First-principles data

A surface Co atom (bonded to 9 Co, and to C of the adsorbate; 0.1 Å above the adsorbate-free surface's top heavy atom; one of 6 alike) beside reacted AlMe3 (split into CH3Al (on Co) and 2 × CH3 (on Co)) on bare Co(0001) (coverage 1.19 per nm²) was studied in r2SCAN+rVV10 (remark: other products may be lower), where its shortest bond length Co-Co equals 2.42 Å, its longest bond length Co-Co equals 2.50 Å and its bond length Co-C (to the adsorbate) equals 2.15 Å.